DFT results

Compound; Space group; Theory; Remark; ω_max(Γ) [cm^-1]
ZnBe2Te3; Cc; r2SCAN meta-GGA; without LO-TO splitting; 469
LaAgP4O12; P21/c; r2SCAN meta-GGA; without LO-TO splitting; 1324
K3DySi2O7; P63/mcm; r2SCAN meta-GGA; without LO-TO splitting; 1060
Cu2SO4; Fddd; r2SCAN+rVV10; without LO-TO splitting; 1121